Computed values

When Bi6MoO12 [P2_1] is calculated with r²SCANh, the formation enthalpy is -1.44 eV per atom.
We ran DFT-r2SCAN on BiWSbO6 [C2] (nonmagnetic calculation) and found that its volume per atom is 14.1 Å³/atom.